Simulation summary

r2SCAN meta-GGA predicts that (110) cleavage of CuZn in Pm-3m (cut between atomic planes 2.06 Å apart, with Cu and Zn outermost on both sides) has a normal traction T$_{n}$ at rigid opening δ = 0.15 Å of 11.1 GPa, a normal traction T$_{n}$ at rigid opening δ = 0.3 Å of 16.7 GPa, a normal traction T$_{n}$ at rigid opening δ = 0.45 Å of 19.3 GPa, a normal traction T$_{n}$ at rigid opening δ = 0.5 Å of 19.3 GPa, a normal traction T$_{n}$ at rigid opening δ = 0.6 Å of 19.1 GPa and a normal traction T$_{n}$ at rigid opening δ = 0.8 Å of 17.5 GPa.
r2SCAN meta-GGA gives (111) cleavage through a layer of substitutional Mn on Rh sites in metallic rhodium in Fm-3m (4.0 Mn per nm² or 1 per 4 primitive cells of the plane, neutral cell, cut between atomic planes 2.19 Å apart) (remark: r2SCAN probably overstates the clean faces' magnetism) a normal traction T$_{n}$ at rigid opening δ = 0.25 Å of 27.5 GPa, a normal traction T$_{n}$ at rigid opening δ = 0.45 Å of 32.9 GPa, a normal traction T$_{n}$ at rigid opening δ = 0.65 Å of 31.4 GPa, a normal traction T$_{n}$ at rigid opening δ = 0.9 Å of 26.1 GPa, a normal traction T$_{n}$ at rigid opening δ = 1.4 Å of 15.1 GPa and a normal traction T$_{n}$ at rigid opening δ = 2.2 Å of 5.04 GPa.